DFT results

| Compound | Space group | Theory | Result |
|---|---|---|---|
| cubic SnTaFe₂ | Fm3̄m | DFT-r2SCAN | λ_dip (reflectance) 510 nm; reflectance at the local minimum of the reflection spectrum 45 % |
| tetragonal AgPd₉Ti₂ | P4/mmm | DFT-r2SCAN | reflectance at 450 nm 64 %; reflectance at 550 nm 63 %; reflectance at 633 nm 67 %; reflectance at 650 nm 67 % |
| Zr4PdAu | Cmmm | DFT-r2SCAN | reflectance at 450 nm 58 %; reflectance at 550 nm 61 %; reflectance at 633 nm 64 %; reflectance at 650 nm 64 % |
| V4GaSn | P4/mmm | DFT-r2SCAN | n(Sn 5s) per atom summed over filled states 1.4; tin 5s band centre (filled states only, Fermi level at zero) -8.27 eV; n(Sn 5p) per atom summed over filled states 3.0; tin 5p band centre (filled states only, Fermi level at zero) -3.54 eV |
| monoclinic La₆Sb₃As₂P | C2/m | r²SCAN+rVV10 | plasma frequency ω_p 0.95 eV; root-mean-square Fermi velocity 4.01 ×10⁵ m/s; interconnect figure of merit ρλ 228 ×10⁻¹⁶ Ω m²; minimum plasma frequency 0.89 eV; highest plasma frequency ω_p in any direction 0.99 eV; figure of merit ρλ along the optimal transport axis 214 ×10⁻¹⁶ Ω m² |
| triclinic Mo₃Fe₂NaO₁₂ | P1̄ | r²SCAN+U shifted to the HSE06 gap | long-wavelength refractive index 2.11; ε_∞ 4.45; refractive index at a wavelength of 589 nm 2.12; long-wavelength Δn 0.077; birefringence (λ = 589 nm) 0.080; threshold energy for direct absorption of 1 per micrometer 1.08 eV |
| monoclinic NbMnSr₂O₆ | C2/c | r²SCAN+U | n(Mn 3d) per atom summed over filled states 4.9; occupied Mn 3d band centre relative to the VBM -3.98 eV; n(Nb 4d) per atom summed over filled states 2.6; occupied Nb 4d band centre relative to the VBM -4.89 eV; n(O 2p) per atom summed over filled states 5.1; occupied O 2p band centre relative to the VBM -3.38 eV |
| perovskite-type VCdO₃ | - | r²SCAN+U | formation energy -2.0 eV/atom |
| monoclinic InCdLiBr₄ | P2₁/m | r²SCAN+rVV10 | formation energy -1.1 eV/atom |
| V12Pt3Al | Pmmm | DFT-r2SCAN | formation energy -0.4 eV/atom |
| delafossite AgYbO₂ | - | DFT-r2SCAN | K/μ 3.87; longitudinal wave speed c_L 4.42 km s⁻¹; transverse sound velocity 1.94 km s⁻¹; average sound velocity 2.19 km s⁻¹; θ_Debye 260 K; theoretical minimum κ_L 0.73 W/(m K) |
| orthorhombic PdCaAs₂ | Cmcm | DFT-r2SCAN | colour parameter L* 71; CIELAB red-green coordinate a* 0.00; b* (CIELAB color) -6; C* value in CIELAB color space 6 |
| Sr2Zn3InGa4 | P-4m2 | DFT-r2SCAN | ⟨q_Bader⟩(Sr) 1.36 e; ⟨q_Bader⟩(Zn) -0.29 e; ⟨q_Bader⟩(In) -0.10 e; ⟨q_Bader⟩(Ga) -0.44 e |
| tetragonal Pd₉Ni₂Fe | P4/mmm | DFT-r2SCAN | calculated band gap E_g 0.0 eV |
| orthorhombic Al₃Zn₈La₃ | Immm | DFT-r2SCAN | optical dielectric constant (real part, 633 nm) -6.3; imaginary part of the relative permittivity at 633 nm 24 |
| orthorhombic Pt₂TaTi | Cmmm | DFT-r2SCAN | magnetic moment per atom 0.0 μB per atom |
| monoclinic Sn₄NiCoY₂ | Pm | DFT-r2SCAN | Fermi-level density of states g(E_F) in the presence of SOC 0.29 per eV per atom |
| trigonal PtMnMgO₆ | P3̄1c | DFT-r2SCAN | magnetic moment per atom 0.1 μB per atom |
| tetragonal GaPd₅Mg₂Si₂ | P4/mbm | DFT-r2SCAN | average Bader volume of Mg 6.1 Å^3; average Bader volume of Pd 20.8 Å^3; average Bader volume of Ga 13.9 Å^3; average Bader volume of Si 12.8 Å^3 |
| monoclinic V₂ZrBa₃O₉ | C2 | r²SCAN+U | K/μ 1.42; longitudinal wave speed c_L 6.30 km s⁻¹; transverse sound velocity 3.79 km s⁻¹; average sound velocity 4.20 km s⁻¹; θ_Debye 528 K; theoretical minimum κ_L 1.4 W/(m K) |
| cubic V₃Zr₃C | Fd3̄m | DFT-r2SCAN | n(Zr 4d) per atom summed over filled states 3.0; zirconium 4d band centre (filled states only, Fermi level at zero) -1.68 eV; n(V 3d) per atom summed over filled states 3.9; vanadium 3d band centre (filled states only, Fermi level at zero) -1.28 eV; n(C 2p) per atom summed over filled states 3.3; carbon 2p band centre (filled states only, Fermi level at zero) -2.81 eV |
| tetragonal Ag₂BaO₂ | I4₁/amd | DFT-r2SCAN | single-crystal elastic constant C11 84.9 GPa; single-crystal elastic constant C12 33.8 GPa; single-crystal elastic constant C13 63.8 GPa; single-crystal elastic constant C33 173 GPa; single-crystal elastic constant C44 18.1 GPa; single-crystal elastic constant C66 15.4 GPa |
| Sr3Co3N5 | P-1 | DFT-r2SCAN | bulk modulus K 107 GPa |
| SrAlAmO4 | I4mm | DFT-r2SCAN | E_above_hull 18 meV/atom; atomization energy per atom 5.95 eV/atom; ρ_calc 8.16 g/cm3 |